[ωB97M-V/SMD//B3LYP-D4] aqueous cleavage of the Si-O bond of Si(CH3)3-OSi(OH)3 (a cluster model of a silylated oxide or low-k film) by water (helped by H2SO4), direct reaction with 1 M pre-associated etchant without forming an adduct, 3 extra explicit solvent waters (remark: this method missed its lab check; the change with temperature is unreliable): Gibbs free energy of activation ΔG‡ at 80 °C for the greatest climb from the reactants or any previously reached minimum = 93.2 kJ mol⁻¹, per-bond log10 TST rate (rate in s⁻¹) for 1 M preassociated etchant at T = 80 °C = -0.9, Gibbs free energy of activation ΔG‡ at 160 °C for the greatest climb from the reactants or any previously reached minimum = 108.2 kJ mol⁻¹, per-bond log10 TST rate (rate in s⁻¹) for 1 M preassociated etchant at T = 160 °C = -0.1
[ωB97M-V/SMD//B3LYP-D4] the aqueous cleavage of the Zn-O bond of Zn(OH)(H2O)2-OSn(OH)3 (a cluster model of an oxide of In, Ga, Zn or Sn, such as IGZO or ITO) by HF, 3 further explicit waters, etchant at 1 mol/L, a path on which the metal first binds the new group (remark: this method missed its lab check; the change with temperature is unreliable; the metal has fewer neighbors than in many solids, so may react far more easily than its film; the metal may hold too few waters; ωB97M-V's barriers on metals are below measured ones; forms with a further bridge, which can be much lower, were left out): Gibbs free energy of activation ΔG‡ at 80 °C for the greatest climb from the reactants or any previously reached minimum = 43.7 kJ mol⁻¹, per-bond log10 TST rate (rate in s⁻¹) for 1 M etchant at T = 80 °C = 6.4
[ωB97M-V/SMD//B3LYP-D4] aqueous cleavage of the Si-C bond of Si(OH)3-CH2OH (a cluster model of a low-k film, as made or after a plasma) by acid hydrolysis with H3O⁺, dissociative reaction path, 1 M etchant, 3 added explicit waters (remark: this method missed its lab check; the change with temperature is unreliable; probably too high, as the hydronium must stay beside the bond): Gibbs free energy of activation ΔG‡ at 80 °C for the greatest climb from the reactants or any previously reached minimum = 197.9 kJ mol⁻¹, per-bond log10 TST rate (rate in s⁻¹) for 1 M etchant at T = 80 °C = -16.4, Gibbs free energy of activation ΔG‡ at 160 °C for the greatest climb from the reactants or any previously reached minimum = 213.9 kJ mol⁻¹, per-bond log10 TST rate (rate in s⁻¹) for 1 M etchant at T = 160 °C = -12.8
[ωB97M-V/SMD//B3LYP-D4] the aqueous cleavage of the Si-O bond of SiF2-O in the ring SiF2O(SiH2O)2 (a cluster model of strained SiO2) by OH⁻, 3 further explicit waters, etchant at 1 mol/L, associative path (remark: this method missed its lab check; the change with temperature is unreliable): Gibbs free energy of activation ΔG‡ at 80 °C for the greatest climb from the reactants or any previously reached minimum = 38.8 kJ mol⁻¹, per-bond log10 TST rate (rate in s⁻¹) for 1 M etchant at T = 80 °C = 7.1
[ωB97M-V/SMD//B3LYP-D4] the aqueous cleavage of the Si-Cl bond of SiCl2(OH)-Cl by water, 3 further explicit waters, in pure water, associative path (remark: this method missed its lab check; the change with temperature is unreliable): Gibbs free energy of activation ΔG‡ at 80 °C for the greatest climb from the reactants or any previously reached minimum = 42.1 kJ mol⁻¹, log10 of the Eyring rate constant per bond (s⁻¹) in pure water at 80 °C = 6.6, Gibbs free energy of activation ΔG‡ at 160 °C for the greatest climb from the reactants or any previously reached minimum = 54.2 kJ mol⁻¹, log10 of the Eyring rate constant per bond (s⁻¹) in pure water at 160 °C = 6.4
[ωB97M-V/SMD//B3LYP-D4] cleavage of the Ge–Si bond by aqueous F⁻ in the GeH(SiH₃)(OH)-SiH₃ cluster model of SiGe, reactants plus 3 explicit H2O, etchant conc. 1 M, direct non-adduct route (remark: this method missed its lab check; the change with temperature is unreliable; ωB97M-V's barriers for Ge and SiGe are far above those from measured etch rates): Gibbs free energy of activation ΔG‡ at 80 °C for the greatest climb from the reactants or any previously reached minimum = 147.2 kJ mol⁻¹, per-bond log10 TST rate (rate in s⁻¹) for 1 M etchant at T = 80 °C = -8.9
[ωB97M-V/SMD//B3LYP-D4] Si(GeH₃)F₂-H + CH3CO3H reaction in water (Si-H bond oxidation, SiGe cluster model), stepwise oxidative pathway, 1 M etchant, 3 added explicit waters (remark: this method missed its lab check; the change with temperature is unreliable): Gibbs free energy of activation ΔG‡ at 80 °C for the greatest climb from the reactants or any previously reached minimum = 86.0 kJ mol⁻¹, per-bond log10 TST rate (rate in s⁻¹) for 1 M etchant at T = 80 °C = 0.1
[ωB97M-V/SMD//B3LYP-D4] splitting of the Si–O linkage of Si(NH₂)₃-OSiH₃ (a molecular model of silicon oxynitride) by the HF₂⁻ anion in aqueous media, associative attack at 1 molar etchant, with 3 more water molecules included explicitly (remark: this method missed its lab check; the change with temperature is unreliable; probably overstates the barrier, as another protonated group would leave first): Gibbs free energy of activation ΔG‡ at 80 °C for the greatest climb from the reactants or any previously reached minimum = 84.5 kJ mol⁻¹, per-bond log10 TST rate (rate in s⁻¹) for 1 M etchant at T = 80 °C = 0.4
[ωB97M-V/SMD//B3LYP-D4] Si–N scission by H₃PO₄(aq) at Si(OH)₂-NH in cyclo-Si(OH)₂NH(SiH₂NH) (Si3N4 cluster model), associative attack at 1 molar etchant, with 3 more water molecules included explicitly (remark: this method missed its lab check; the change with temperature is unreliable; rough, as its top isn't a saddle; ωB97M-V's Si-N barriers are far below those from measured etch rates): Gibbs free energy of activation ΔG‡ at 80 °C for the greatest climb from the reactants or any previously reached minimum = 22.7 kJ mol⁻¹, per-bond log10 TST rate (rate in s⁻¹) for 1 M etchant at T = 80 °C = 9.5, Gibbs free energy of activation ΔG‡ at 160 °C for the greatest climb from the reactants or any previously reached minimum = 39.5 kJ mol⁻¹, per-bond log10 TST rate (rate in s⁻¹) for 1 M etchant at T = 160 °C = 8.2
[ωB97M-V/SMD//B3LYP-D4] the aqueous cleavage of the Si-O bond of Si(OH)3-OSiF3 (a cluster model of SiO2) by HF, 3 further explicit waters, etchant at 1 mol/L, associative path (remark: this method missed its lab check; the change with temperature is unreliable): Gibbs free energy of activation ΔG‡ at 80 °C for the greatest climb from the reactants or any previously reached minimum = 51.9 kJ mol⁻¹, per-bond log10 TST rate (rate in s⁻¹) for 1 M etchant at T = 80 °C = 5.2
[ωB97M-V/SMD//B3LYP-D4] the aqueous cleavage of the Si-O bond of Si(OH)F2-OSiH3 (a cluster model of SiO2) by water (helped by HF), 3 further explicit waters, etchant at 1 mol/L, associative path (remark: this method missed its lab check; the change with temperature is unreliable): Gibbs free energy of activation ΔG‡ at 80 °C for the greatest climb from the reactants or any previously reached minimum = 63.4 kJ mol⁻¹, per-bond log10 TST rate (rate in s⁻¹) for 1 M etchant at T = 80 °C = 3.5
[ωB97M-V/SMD//B3LYP-D4] reaction of SiH₃-OH with HF in water that breaks the Si-O bond, associative attack at 1 molar etchant, with 3 more water molecules included explicitly (remark: this method missed its lab check; the change with temperature is unreliable): Gibbs free energy of activation ΔG‡ at 80 °C for the greatest climb from the reactants or any previously reached minimum = 63.6 kJ mol⁻¹, per-bond log10 TST rate (rate in s⁻¹) for 1 M etchant at T = 80 °C = 3.5
[ωB97M-V/SMD//B3LYP-D4] Si–O bond cleavage in Si(CH₃)₃-OSi(CH₃)₃ by H2O in the aqueous phase, 3 additional explicit water molecules, pure water, direct pathway without an adduct (remark: this method missed its lab check; the change with temperature is unreliable): Gibbs free energy of activation ΔG‡ at 80 °C for the greatest climb from the reactants or any previously reached minimum = 173.8 kJ mol⁻¹, log10 of the Eyring rate constant per bond (s⁻¹) in pure water at 80 °C = -12.8, Gibbs free energy of activation ΔG‡ at 160 °C for the greatest climb from the reactants or any previously reached minimum = 189.9 kJ mol⁻¹, log10 of the Eyring rate constant per bond (s⁻¹) in pure water at 160 °C = -9.9
[ωB97M-V/SMD//B3LYP-D4] the aqueous cleavage of the Si-O bond of Si(CH3)3-OSi(OH)3 (a cluster model of a silylated oxide or low-k film) by water (helped by acetic acid), 3 further explicit waters, etchant at 1 mol/L, direct path with no adduct (remark: this method missed its lab check; the change with temperature is unreliable): Gibbs free energy of activation ΔG‡ at 80 °C for the greatest climb from the reactants or any previously reached minimum = 99.5 kJ mol⁻¹, per-bond log10 TST rate (rate in s⁻¹) for 1 M etchant at T = 80 °C = -1.9
[ωB97M-V/SMD//B3LYP-D4] reaction Si(OH)₃-OSi(OH)₃ + HF + HCl (aq, Si-O cleavage, SiO₂ cluster model), 3 more waters included explicitly, 1 mol dm⁻³ etchant with its components already associated, proceeds associatively (remark: this method missed its lab check; the change with temperature is unreliable): Gibbs free energy of activation ΔG‡ at 80 °C for the greatest climb from the reactants or any previously reached minimum = 61.3 kJ mol⁻¹, per-bond log10 TST rate (rate in s⁻¹) for 1 M preassociated etchant at T = 80 °C = 3.8
[ωB97M-V/SMD//B3LYP-D4] NH₂OH-induced Hf-O bond rupture in the Hf(OH)₃-OHf(OH)₃ cluster model of HfO₂ in aqueous media with the reagent's O as the donor atom, with 3 extra explicit water molecules and 1 M etchant, route where the new group first attaches to the metal (remark: this method missed its lab check; the change with temperature is unreliable; the metal has fewer neighbors than in many solids, so may react far more easily than its film; the metal may hold too few waters; ωB97M-V's barriers on metals are below measured ones; forms with a further bridge, which can be much lower, were left out): free energy of activation ΔG_act (80 °C, max. rise from reactants or any prior minimum, even off-path) = 78.0 kJ mol⁻¹, per-bond log10 TST rate (rate in s⁻¹) for 1 M etchant at T = 80 °C = 1.3
[ωB97M-V/SMD//B3LYP-D4] Si-Si scission by OH⁻(aq) (Si model cluster: SiH₂(SiH₃)-SiH₃), associative attack at 1 molar etchant, with 3 more water molecules included explicitly (remark: this method missed its lab check; the change with temperature is unreliable): Gibbs free energy of activation ΔG‡ at 80 °C for the greatest climb from the reactants or any previously reached minimum = 63.5 kJ mol⁻¹, per-bond log10 TST rate (rate in s⁻¹) for 1 M etchant at T = 80 °C = 3.5
[ωB97M-V/SMD//B3LYP-D4] aqueous cleavage of the Si-Sb bond of SiH2(OH)-SbH2 (a cluster model of antimony-doped silicon) by HF2⁻, associative attack at 1 molar etchant, with 3 more water molecules included explicitly (remark: this method missed its lab check; the change with temperature is unreliable; the vibrations don't confirm a saddle): Gibbs free energy of activation ΔG‡ at 80 °C for the greatest climb from the reactants or any previously reached minimum = 57.7 kJ mol⁻¹, per-bond log10 TST rate (rate in s⁻¹) for 1 M etchant at T = 80 °C = 4.3
[ωB97M-V/SMD//B3LYP-D4] N(CH₃)₄⁺-assisted Si–Ge cleavage by aqueous OH⁻ in the SiH₂(GeH₃)-GeH₃ model of SiGe, 3 more waters included explicitly, 1 mol dm⁻³ etchant with its components already associated, proceeds associatively (remark: this method missed its lab check; the change with temperature is unreliable; a structure keeps a stray imaginary mode; the vibrations don't confirm a saddle; ωB97M-V's barriers for Ge and SiGe are far above those from measured etch rates): Gibbs free energy of activation ΔG‡ at 80 °C for the greatest climb from the reactants or any previously reached minimum = 57.9 kJ mol⁻¹, per-bond log10 TST rate (rate in s⁻¹) for 1 M preassociated etchant at T = 80 °C = 4.3
[ωB97M-V/SMD//B3LYP-D4] Si-C bond oxidation by H₂SO₅(aq) (low-k organosilicate, cluster model Si(OSiH₃)₃-CH₃), multi-step oxidation pathway, 3 extra explicit waters, 1 mol L⁻¹ pre-associated etchant (remark: this method missed its lab check; the change with temperature is unreliable; probably too high, as this functional overestimates saddles with a long O-O bond): Gibbs free energy of activation ΔG‡ at 80 °C for the greatest climb from the reactants or any previously reached minimum = 185.1 kJ mol⁻¹, per-bond log10 TST rate (rate in s⁻¹) for 1 M preassociated etchant at T = 80 °C = -14.5, Gibbs free energy of activation ΔG‡ at 130 °C for the greatest climb from the reactants or any previously reached minimum = 195.7 kJ mol⁻¹, per-bond log10 TST rate (rate in s⁻¹) for 1 M preassociated etchant at T = 130 °C = -12.4
[ωB97M-V/SMD//B3LYP-D4] oxidation by aqueous H₂O₂ of the Si–Si bond in silicon modeled as a SiHF₂–SiH₃ cluster, stepwise oxidative pathway, 1 M etchant, 3 added explicit waters (remark: this method missed its lab check; the change with temperature is unreliable): Gibbs free energy of activation ΔG‡ at 80 °C for the greatest climb from the reactants or any previously reached minimum = 71.5 kJ mol⁻¹, per-bond log10 TST rate (rate in s⁻¹) for 1 M etchant at T = 80 °C = 2.3
[ωB97M-V/SMD//B3LYP-D4] acid attack by aqueous H₃O⁺ that hydrolyzes the Si-O bond of the Si oxynitride model cluster Si(NH₂)₃-OSiH₃, associative attack at 1 molar etchant, with 3 more water molecules included explicitly (remark: this method missed its lab check; the change with temperature is unreliable; probably overstates the barrier, as another protonated group would leave first): Gibbs free energy of activation ΔG‡ at 80 °C for the greatest climb from the reactants or any previously reached minimum = 104.9 kJ mol⁻¹, per-bond log10 TST rate (rate in s⁻¹) for 1 M etchant at T = 80 °C = -2.6, Gibbs free energy of activation ΔG‡ at 160 °C for the greatest climb from the reactants or any previously reached minimum = 107.0 kJ mol⁻¹, per-bond log10 TST rate (rate in s⁻¹) for 1 M etchant at T = 160 °C = 0.1
[ωB97M-V/SMD//B3LYP-D4] aqueous cleavage of the Ti-N bond of Ti(OOH)(OH)2-NHTi(OH)3 (a cluster model of titanium nitride in peroxide) by HCl, reactants plus 3 explicit H2O, preformed etchant complex conc. 1 M, incoming group attaches to the metal first (remark: this method missed its lab check; the change with temperature is unreliable; the metal has fewer neighbors than in many solids, so may react far more easily than its film; the metal may hold too few waters; ωB97M-V's barriers on metals are below measured ones; forms with a further bridge, which can be much lower, were left out): Gibbs free energy of activation ΔG‡ at 80 °C for the greatest climb from the reactants or any previously reached minimum = 38.5 kJ mol⁻¹, per-bond log10 TST rate (rate in s⁻¹) for 1 M preassociated etchant at T = 80 °C = 7.2
[ωB97M-V/SMD//B3LYP-D4] HO₂⁻-mediated Ge–Ge bond oxidation of the Ge model cluster Ge(GeH₃)F₂–GeH₃ in water, stepwise oxidative pathway, 1 M etchant, 3 added explicit waters (remark: this method missed its lab check; the change with temperature is unreliable; probably too high, as this functional overestimates saddles with a long O-O bond; ωB97M-V's barriers for Ge and SiGe are far above those from measured etch rates): free energy of activation ΔG_act (80 °C, max. rise from reactants or any prior minimum, even off-path) = 87.4 kJ mol⁻¹, per-bond log10 TST rate (rate in s⁻¹) for 1 M etchant at T = 80 °C = -0.1
[ωB97M-V/SMD//B3LYP-D4] the aqueous cleavage of the Si-O bond of Si(OPO(OH)2)(OSiH3)2-OSiH3 (a cluster model of SiO2) by water (helped by H3PO4), 3 further explicit waters, etchant at 1 mol/L, associative path (remark: this method missed its lab check; the change with temperature is unreliable): Gibbs free energy of activation ΔG‡ at 80 °C for the greatest climb from the reactants or any previously reached minimum = 56.2 kJ mol⁻¹, per-bond log10 TST rate (rate in s⁻¹) for 1 M etchant at T = 80 °C = 4.6, Gibbs free energy of activation ΔG‡ at 160 °C for the greatest climb from the reactants or any previously reached minimum = 76.0 kJ mol⁻¹, per-bond log10 TST rate (rate in s⁻¹) for 1 M etchant at T = 160 °C = 3.8
[ωB97M-V/SMD//B3LYP-D4] breaking of the silicon–silicon bond in Si(OH)₃-SiH₃ (a molecular model of silicon) by HF together with HCl in water, 3 more waters included explicitly, 1 mol dm⁻³ etchant with its components already associated, proceeds associatively (remark: this method missed its lab check; the change with temperature is unreliable): Gibbs free energy of activation ΔG‡ at 80 °C for the greatest climb from the reactants or any previously reached minimum = 99.7 kJ mol⁻¹, per-bond log10 TST rate (rate in s⁻¹) for 1 M preassociated etchant at T = 80 °C = -1.9
[ωB97M-V/SMD//B3LYP-D4] the aqueous cleavage of the Si-O bond of Si(OSiH3)2F-OSiH3 (a cluster model of SiO2) by NH2O⁻, 3 further explicit waters, etchant at 1 mol/L, associative path (remark: this method missed its lab check; the change with temperature is unreliable): Gibbs free energy of activation ΔG‡ at 80 °C for the greatest climb from the reactants or any previously reached minimum = 61.5 kJ mol⁻¹, per-bond log10 TST rate (rate in s⁻¹) for 1 M etchant at T = 80 °C = 3.8
[ωB97M-V/SMD//B3LYP-D4] OH⁻-mediated Ga–As bond scission in the GaAs model cluster Ga(OH)₂(H₂O)-AsH₂ in water, reactants plus 6 explicit H2O, etchant conc. 1 M, hydrolysis route (remark: this method missed its lab check; the change with temperature is unreliable; rough, as its top isn't a saddle; the metal has fewer neighbors than in many solids, so may react far more easily than its film; the metal may hold too few waters; ωB97M-V's barriers on metals are below measured ones): Gibbs free energy of activation ΔG‡ at 80 °C for the greatest climb from the reactants or any previously reached minimum = 76.1 kJ mol⁻¹, per-bond log10 TST rate (rate in s⁻¹) for 1 M etchant at T = 80 °C = 1.6
[ωB97M-V/SMD//B3LYP-D4] the aqueous cleavage of the Si-O bond of SiF3-OGe(OH)3 (a cluster model of SiGe's oxide) by OH⁻, 3 further explicit waters, etchant at 1 mol/L, associative path (remark: this method missed its lab check; the change with temperature is unreliable): Gibbs free energy of activation ΔG‡ at 80 °C for the greatest climb from the reactants or any previously reached minimum = 64.5 kJ mol⁻¹, per-bond log10 TST rate (rate in s⁻¹) for 1 M etchant at T = 80 °C = 3.3